First-principles data

compound & space group & theory & remark & computed bandgap energy [eV] \\
\hline
Sr$_{3}$PrRhO$_{6}$ & R$\bar{3}$c & r²SCAN & 4f levels left out & 2.35 \\